Computed values

We ran r2SCAN on As3La2PdPt4 (space group P-4m2, tetragonal) and found that its Drude plasma frequency is 3.50 eV, its rms band velocity at the Fermi level is 4.33 ×10⁵ m/s, its ρ0 × λ is 18.0 ×10⁻¹⁶ Ω m², its smallest principal plasma frequency is 1.95 eV, its highest plasma frequency ωp in any direction is 4.06 eV and its ρλ product along the best axis is 13.4 ×10⁻¹⁶ Ω m².
When Pd3Rh3Sc2 (space group Pmmm, orthorhombic) is calculated with r2SCAN, the Drude plasma frequency is 4.62 eV, the rms band velocity at the Fermi level is 3.77 ×10⁵ m/s, the ρ0 × λ is 9.49 ×10⁻¹⁶ Ω m², the smallest principal plasma frequency is 3.75 eV, the highest plasma frequency ωp in any direction is 5.07 eV and the ρλ product along the best axis is 7.64 ×10⁻¹⁶ Ω m².
We ran r2SCAN on Ca2CuAu3 (space group Fmmm) and found that its Drude plasma frequency is 4.75 eV, its rms band velocity at the Fermi level is 7.94 ×10⁵ m/s, its ρ0 × λ is 18.3 ×10⁻¹⁶ Ω m², its smallest principal plasma frequency is 4.25 eV, its highest plasma frequency ωp in any direction is 5.18 eV and its ρλ product along the best axis is 15.4 ×10⁻¹⁶ Ω m².
We ran r2SCAN on Ni3Cu (space group P63/mmc) and found that its Drude plasma frequency is 5.66 eV, its rms band velocity at the Fermi level is 4.29 ×10⁵ m/s, its ρ0 × λ is 8.36 ×10⁻¹⁶ Ω m², its smallest principal plasma frequency is 5.20 eV, its highest plasma frequency ωp in any direction is 5.88 eV and its ρλ product along the best axis is 7.63 ×10⁻¹⁶ Ω m².
When Ag6CuPd2 (space group C2/m, monoclinic) is calculated with r2SCAN, the Drude plasma frequency is 7.00 eV, the rms band velocity at the Fermi level is 10.2 ×10⁵ m/s, the ρ0 × λ is 10.5 ×10⁻¹⁶ Ω m², the smallest principal plasma frequency is 6.89 eV, the highest plasma frequency ωp in any direction is 7.10 eV and the ρλ product along the best axis is 9.97 ×10⁻¹⁶ Ω m².
When CuGaSi2Sr (space group I-4m2, tetragonal) is calculated with r2SCAN, the Drude plasma frequency is 3.78 eV, the rms band velocity at the Fermi level is 7.43 ×10⁵ m/s, the ρ0 × λ is 27.0 ×10⁻¹⁶ Ω m², the smallest principal plasma frequency is 3.17 eV, the highest plasma frequency ωp in any direction is 4.06 eV and the ρλ product along the best axis is 24.1 ×10⁻¹⁶ Ω m².
When Fe2Ga5Zr4 (space group P2/m, monoclinic) is calculated with r2SCAN, the Drude plasma frequency is 3.18 eV, the rms band velocity at the Fermi level is 3.85 ×10⁵ m/s, the ρ0 × λ is 19.8 ×10⁻¹⁶ Ω m², the smallest principal plasma frequency is 2.53 eV, the highest plasma frequency ωp in any direction is 3.97 eV and the ρλ product along the best axis is 13.4 ×10⁻¹⁶ Ω m².
We ran r2SCAN on CCo2PSc (space group Cmcm, orthorhombic) and found that its Drude plasma frequency is 2.83 eV, its rms band velocity at the Fermi level is 2.25 ×10⁵ m/s, its ρ0 × λ is 15.2 ×10⁻¹⁶ Ω m², its smallest principal plasma frequency is 2.70 eV, its highest plasma frequency ωp in any direction is 2.91 eV and its ρλ product along the best axis is 14.8 ×10⁻¹⁶ Ω m².
We ran r2SCAN on Ag2CuSr6 (space group C2/m, monoclinic) and found that its Drude plasma frequency is 2.76 eV, its rms band velocity at the Fermi level is 4.16 ×10⁵ m/s, its ρ0 × λ is 28.5 ×10⁻¹⁶ Ω m², its smallest principal plasma frequency is 2.60 eV, its highest plasma frequency ωp in any direction is 3.00 eV and its ρλ product along the best axis is 24.6 ×10⁻¹⁶ Ω m².
We ran r2SCAN on RuIr2Ga4 (space group I4/mmm) and found that its Drude plasma frequency is 4.15 eV, its rms band velocity at the Fermi level is 5.59 ×10⁵ m/s, its ρ0 × λ is 18.3 ×10⁻¹⁶ Ω m², its smallest principal plasma frequency is 3.95 eV, its highest plasma frequency ωp in any direction is 4.51 eV and its ρλ product along the best axis is 15.7 ×10⁻¹⁶ Ω m².
We ran r2SCAN on C2Hf4MgSn (space group P-6m2, hexagonal) and found that its Drude plasma frequency is 3.82 eV, its rms band velocity at the Fermi level is 5.88 ×10⁵ m/s, its ρ0 × λ is 20.8 ×10⁻¹⁶ Ω m², its smallest principal plasma frequency is 1.65 eV, its highest plasma frequency ωp in any direction is 4.53 eV and its ρλ product along the best axis is 15.2 ×10⁻¹⁶ Ω m².
We ran r2SCAN on Ga5Pd5Y2 (space group Pmmm, orthorhombic) and found that its Drude plasma frequency is 4.83 eV, its rms band velocity at the Fermi level is 5.79 ×10⁵ m/s, its ρ0 × λ is 13.4 ×10⁻¹⁶ Ω m², its smallest principal plasma frequency is 4.60 eV, its highest plasma frequency ωp in any direction is 5.20 eV and its ρλ product along the best axis is 11.9 ×10⁻¹⁶ Ω m².
We ran r²SCAN+U on Ba3Fe2O9Ti (space group P-3m1, trigonal) and found that its Drude plasma frequency is 1.41 eV, its rms band velocity at the Fermi level is 2.27 ×10⁵ m/s, its ρ0 × λ is 70.1 ×10⁻¹⁶ Ω m², its smallest principal plasma frequency is 1.29 eV, its highest plasma frequency ωp in any direction is 1.46 eV and its ρλ product along the best axis is 66.6 ×10⁻¹⁶ Ω m².
When NiO6PtSn (space group P42nm, tetragonal) is calculated with r²SCAN+U, the Drude plasma frequency is 0.53 eV, the rms band velocity at the Fermi level is 0.90 ×10⁵ m/s, the ρ0 × λ is 170 ×10⁻¹⁶ Ω m², the smallest principal plasma frequency is 0.19 eV, the highest plasma frequency ωp in any direction is 0.64 eV and the ρλ product along the best axis is 121 ×10⁻¹⁶ Ω m².
We ran r2SCAN on CuAl2-type FeZr2 and found that its Drude plasma frequency is 3.43 eV, its rms band velocity at the Fermi level is 2.61 ×10⁵ m/s, its ρ0 × λ is 11.8 ×10⁻¹⁶ Ω m², its smallest principal plasma frequency is 3.21 eV, its highest plasma frequency ωp in any direction is 3.53 eV and its ρλ product along the best axis is 11.3 ×10⁻¹⁶ Ω m².
We ran r2SCAN on Cu2MnSb (space group P4/mmm, tetragonal) and found that its Drude plasma frequency is 4.49 eV, its rms band velocity at the Fermi level is 5.27 ×10⁵ m/s, its ρ0 × λ is 14.2 ×10⁻¹⁶ Ω m², its smallest principal plasma frequency is 4.09 eV, its highest plasma frequency ωp in any direction is 5.19 eV and its ρλ product along the best axis is 10.6 ×10⁻¹⁶ Ω m².
We ran r2SCAN on La3Ru2 (space group R-3c, rhombohedral) and found that its Drude plasma frequency is 2.80 eV, its rms band velocity at the Fermi level is 4.55 ×10⁵ m/s, its ρ0 × λ is 29.8 ×10⁻¹⁶ Ω m², its smallest principal plasma frequency is 2.61 eV, its highest plasma frequency ωp in any direction is 3.16 eV and its ρλ product along the best axis is 21.8 ×10⁻¹⁶ Ω m².
When MoV (space group Cmmm, orthorhombic) is calculated with r2SCAN, the Drude plasma frequency is 7.38 eV, the rms band velocity at the Fermi level is 6.08 ×10⁵ m/s, the ρ0 × λ is 5.99 ×10⁻¹⁶ Ω m², the smallest principal plasma frequency is 6.91 eV, the highest plasma frequency ωp in any direction is 7.85 eV and the ρλ product along the best axis is 5.41 ×10⁻¹⁶ Ω m².
We ran r2SCAN on Al3Rh7 (space group C2/m, monoclinic) and found that its Drude plasma frequency is 3.50 eV, its rms band velocity at the Fermi level is 3.28 ×10⁵ m/s, its ρ0 × λ is 14.4 ×10⁻¹⁶ Ω m², its smallest principal plasma frequency is 2.33 eV, its highest plasma frequency ωp in any direction is 4.44 eV and its ρλ product along the best axis is 9.34 ×10⁻¹⁶ Ω m².
When Ni11Ge2Se4 (space group P4mm) is calculated with r²SCAN+rVV10, the Drude plasma frequency is 2.92 eV, the rms band velocity at the Fermi level is 3.24 ×10⁵ m/s, the ρ0 × λ is 19.9 ×10⁻¹⁶ Ω m², the smallest principal plasma frequency is 0.58 eV, the highest plasma frequency ωp in any direction is 3.56 eV and the ρλ product along the best axis is 13.5 ×10⁻¹⁶ Ω m².
When CoCrN2 (space group I-42d, tetragonal) is calculated with r2SCAN, the Drude plasma frequency is 0.72 eV, the rms band velocity at the Fermi level is 1.70 ×10⁵ m/s, the ρ0 × λ is 166 ×10⁻¹⁶ Ω m², the smallest principal plasma frequency is 0.71 eV, the highest plasma frequency ωp in any direction is 0.73 eV and the ρλ product along the best axis is 166 ×10⁻¹⁶ Ω m².
When Bi5Ca2Sr4 (space group Ibam, orthorhombic) is calculated with r²SCAN+rVV10, the Drude plasma frequency is 1.41 eV, the rms band velocity at the Fermi level is 2.79 ×10⁵ m/s, the ρ0 × λ is 78.7 ×10⁻¹⁶ Ω m², the smallest principal plasma frequency is 1.03 eV, the highest plasma frequency ωp in any direction is 1.89 eV and the ρλ product along the best axis is 46.9 ×10⁻¹⁶ Ω m².
We ran r2SCAN on Ca4InN2Sn (space group Amm2, orthorhombic) and found that its Drude plasma frequency is 3.21 eV, its rms band velocity at the Fermi level is 6.43 ×10⁵ m/s, its ρ0 × λ is 34.8 ×10⁻¹⁶ Ω m², its smallest principal plasma frequency is 0.29 eV, its highest plasma frequency ωp in any direction is 5.13 eV and its ρλ product along the best axis is 14.9 ×10⁻¹⁶ Ω m².
When Mg3Pd6Sc (space group P21/m, monoclinic) is calculated with r2SCAN, the Drude plasma frequency is 3.88 eV, the rms band velocity at the Fermi level is 5.85 ×10⁵ m/s, the ρ0 × λ is 20.5 ×10⁻¹⁶ Ω m², the smallest principal plasma frequency is 3.28 eV, the highest plasma frequency ωp in any direction is 4.23 eV and the ρλ product along the best axis is 17.8 ×10⁻¹⁶ Ω m².
We ran r2SCAN on Zr3Pt2AuZn3 (space group P-62m) and found that its Drude plasma frequency is 3.47 eV, its rms band velocity at the Fermi level is 3.67 ×10⁵ m/s, its ρ0 × λ is 17.6 ×10⁻¹⁶ Ω m², its smallest principal plasma frequency is 2.20 eV, its highest plasma frequency ωp in any direction is 5.15 eV and its ρλ product along the best axis is 9.11 ×10⁻¹⁶ Ω m².
We ran r2SCAN on Sr2ZnReO6 (space group I4/m) and found that its Drude plasma frequency is 0.91 eV, its rms band velocity at the Fermi level is 1.25 ×10⁵ m/s, its ρ0 × λ is 83.8 ×10⁻¹⁶ Ω m², its smallest principal plasma frequency is 0.82 eV, its highest plasma frequency ωp in any direction is 0.95 eV and its ρλ product along the best axis is 80.6 ×10⁻¹⁶ Ω m².
We ran r2SCAN on NiSb2Ti2 (space group P63/mmc, hexagonal) and found that its Drude plasma frequency is 1.60 eV, its rms band velocity at the Fermi level is 2.12 ×10⁵ m/s, its ρ0 × λ is 44.1 ×10⁻¹⁶ Ω m², its smallest principal plasma frequency is 1.41 eV, its highest plasma frequency ωp in any direction is 1.94 eV and its ρλ product along the best axis is 32.0 ×10⁻¹⁶ Ω m².
When Al5Ir6Nb (space group Immm, orthorhombic) is calculated with r2SCAN, the Drude plasma frequency is 4.60 eV, the rms band velocity at the Fermi level is 7.02 ×10⁵ m/s, the ρ0 × λ is 16.8 ×10⁻¹⁶ Ω m², the smallest principal plasma frequency is 2.21 eV, the highest plasma frequency ωp in any direction is 7.13 eV and the ρλ product along the best axis is 7.13 ×10⁻¹⁶ Ω m².
We ran r2SCAN on Rh3Sm (space group P63/mmc, hexagonal) and found that its Drude plasma frequency is 3.71 eV, its rms band velocity at the Fermi level is 3.42 ×10⁵ m/s, its ρ0 × λ is 13.2 ×10⁻¹⁶ Ω m², its smallest principal plasma frequency is 3.27 eV, its highest plasma frequency ωp in any direction is 3.92 eV and its ρλ product along the best axis is 12.1 ×10⁻¹⁶ Ω m².
When Al7Sr2Zn (space group P-4m2, tetragonal) is calculated with r2SCAN, the Drude plasma frequency is 4.04 eV, the rms band velocity at the Fermi level is 7.82 ×10⁵ m/s, the ρ0 × λ is 25.2 ×10⁻¹⁶ Ω m², the smallest principal plasma frequency is 1.85 eV, the highest plasma frequency ωp in any direction is 4.77 eV and the ρλ product along the best axis is 18.5 ×10⁻¹⁶ Ω m².
We ran r2SCAN on BaCaMg (space group I4mm) and found that its Drude plasma frequency is 2.98 eV, its rms band velocity at the Fermi level is 4.20 ×10⁵ m/s, its ρ0 × λ is 26.0 ×10⁻¹⁶ Ω m², its smallest principal plasma frequency is 2.63 eV, its highest plasma frequency ωp in any direction is 3.14 eV and its ρλ product along the best axis is 23.1 ×10⁻¹⁶ Ω m².
We ran r2SCAN on Cu4NiSe4 (space group I-42m, tetragonal) and found that its Drude plasma frequency is 1.87 eV, its rms band velocity at the Fermi level is 2.07 ×10⁵ m/s, its ρ0 × λ is 31.8 ×10⁻¹⁶ Ω m², its smallest principal plasma frequency is 1.77 eV, its highest plasma frequency ωp in any direction is 1.92 eV and its ρλ product along the best axis is 30.3 ×10⁻¹⁶ Ω m².